Calculated properties

reaction MoCl$_{2}$(CO)$_{3}$(g) → MoCl(CO)$_{3}$(g) + Cl(g) | PBE0-D3(BJ)//ωB97X-D3(BJ) (remark: not checked against measurements; a ground state's spin is unsure) | energy required to break the bond at T = 0 K 3.04 eV
the gas-phase dissociation Mn(EtCp) → Mn + EtCp | CCSD(T)//ωB97X-D3(BJ) (remark: not checked against measurements) | energy required to break the bond at T = 0 K 2.50 eV
the gas-phase dissociation Mo(iPrCp)2H → Mo(iPrCp)2 + H | PBE0-D3(BJ)//ωB97X-D3(BJ) (remark: not checked against measurements) | energy required to break the bond at T = 0 K 2.56 eV
gas-phase dissociation MoCp2(OH) → MoCp2 + OH | r2SCAN-D4//ωB97X-D3(BJ) (remark: not checked against measurements) | energy required to break the bond at T = 0 K 3.18 eV
TaCl(OH) → TaCl + OH (gas phase) | CCSD(T)//ωB97X-D3(BJ) (remark: not checked against measurements; includes a large, rough spin-orbit shift; a ground state's spin is unsure) | energy required to break the bond at T = 0 K 5.56 eV
the gas-phase dissociation CF3OCHF2 → CF3OCF2 + H, parent molecule: difluoromethyl trifluoromethyl ether | r2SCAN-D4//ωB97X-D3(BJ) (remark: not checked against measurements) | energy required to break the bond at T = 0 K 4.20 eV
the gas-phase dissociation TiCp(OH) → TiCp + OH | PBE0-D3(BJ)//ωB97X-D3(BJ) (remark: not checked against measurements; a ground state's spin is unsure) | energy required to break the bond at T = 0 K 5.35 eV
the gas-phase dissociation TiCl3Br → TiCl3 + Br | ωB97M-V//ωB97X-D3(BJ) (remark: not checked against measurements; unsure, as CCSD(T) disagrees) | energy required to break the bond at T = 0 K 2.85 eV
gas-phase dissociation Hf(vinyl)(OMe)3 → Hf(OMe)3 + C2H3 | r2SCAN-D4//ωB97X-D3(BJ) (remark: not checked against measurements) | energy required to break the bond at T = 0 K 3.48 eV
the gas-phase dissociation IrS3 → IrS2 + S | PBE0-D3(BJ)//ωB97X-D3(BJ) (remark: not checked against measurements) | energy required to break the bond at T = 0 K 3.92 eV
gas-phase dissociation GeMe3(NH2) → GeMe3 + NH2 | PBE0-D3(BJ)//ωB97X-D3(BJ) (remark: not checked against measurements) | energy required to break the bond at T = 0 K 3.66 eV
reaction SnHBr$_{3}$(g) → SnHBr$_{2}$(g) + Br(g) | PBE0-D3(BJ)//ωB97X-D3(BJ) (remark: not checked against measurements) | energy required to break the bond at T = 0 K 3.12 eV
gas-phase dissociation AlCl2(NEtMe) → AlCl(NEtMe) + Cl | PBE0-D3(BJ)//ωB97X-D3(BJ) (remark: not checked against measurements) | energy required to break the bond at T = 0 K 4.96 eV
the gas-phase dissociation AlHEt → AlH + C2H5 | CCSD(T)//ωB97X-D3(BJ) (remark: not checked against measurements) | energy required to break the bond at T = 0 K 1.68 eV
Te(SH)$_{2}$ → Te(SH) + SH (gas phase) | B2GP-PLYP-D3(BJ)//ωB97X-D3(BJ) (remark: not checked against measurements) | energy required to break the bond at T = 0 K 2.13 eV
gas-phase dissociation BMe2(iPr) → BMe(iPr) + CH3 | CCSD(T)//ωB97X-D3(BJ) (remark: not checked against measurements) | energy required to break the bond at T = 0 K 4.39 eV
gas-phase dissociation HfEt(NMe2)2 → Hf(NMe2)2 + C2H5 | ωB97M-V//ωB97X-D3(BJ) (remark: not checked against measurements) | energy required to break the bond at T = 0 K 2.65 eV
gas-phase dissociation Pd(allyl)H → PdH + allyl | CCSD(T)//ωB97X-D3(BJ) (remark: not checked against measurements) | energy required to break the bond at T = 0 K 2.31 eV
the gas-phase dissociation SbH2(NMe2) → SbH(NMe2) + H | ωB97M-V//ωB97X-D3(BJ) (remark: not checked against measurements) | energy required to break the bond at T = 0 K 2.64 eV
gas-phase dissociation Sn(tBu)(NMe2) → Sn(tBu) + NMe2 | B2GP-PLYP-D3(BJ)//ωB97X-D3(BJ) (remark: not checked against measurements) | energy required to break the bond at T = 0 K 2.72 eV
gas-phase dissociation CuCp(OH2) → Cu(OH2) + Cp | ωB97M-V//ωB97X-D3(BJ) (remark: not checked against measurements) | energy required to break the bond at T = 0 K 3.01 eV
reaction IrCl(CO)(g) → Ir(CO)(g) + Cl(g) | r2SCAN-D4//ωB97X-D3(BJ) (remark: not checked against measurements) | energy required to break the bond at T = 0 K 3.52 eV
reaction SOF$_{2}$(g) → SOF(g) + F(g) | r2SCAN-D4//ωB97X-D3(BJ) (remark: not checked against measurements) | energy required to break the bond at T = 0 K 3.97 eV
reaction LuBr$_{2}$(g) → LuBr(g) + Br(g) | ωB97M-V//ωB97X-D3(BJ) (remark: not checked against measurements) | energy required to break the bond at T = 0 K 3.64 eV